Simulation summary

1. perovskite-type PbTiO3 in which zirconium replaces 6 of the titanium atoms in 8 formula units, quasi-random site occupation (one cell), zero-stress geometry: HSE06 on r2SCAN+rVV10 geometries (remark: not checked against measurements) total energy relative to the perovskite end members (0.25 PbTiO3 + 0.75 PbZrO3) 43.9 meV per formula unit